First-principles data

compound	space group	system	method	remark	result
Rb5ClI4	Immm	-	MGGAC	-	CBM effective mass 0.41 m_e
NbSiC	P4/nmm	-	DFT (PBEsol)	-	calculated Eg 0.0 eV
Mo2 Nb1 Ta1 W8	P1̄	-	DFT (PBEsol)	-	E_f -0.1 eV/atom
K2 S1 Sb2 Se1 Te2	P1	-	DFT (PBEsol)	doubtful	average ε∞ 9.130; orientationally averaged refractive index in the long-wavelength limit 3.022
YAu2Al	Fm-3m	-	MS-PBEl	doubtful	Fermi velocity averaged over the Fermi surface 8.265 10⁵ m/s
Cl2 F1 O1 P1	P2₁/c	at 4 GPa	evGW0@PBEsol	-	calculated Eg 9.0 eV
VFe3O6	R3	-	PET-OMat-S (machine-learned potential)	not the ground state	mean atomic volume 11 Å³ per atom
Al1 In1 Zr2	Pmmm	-	hybrid DFT (HSE06)	without LO-TO splitting	maximum zone-center phonon frequency (no LO-TO splitting) 259 1/cm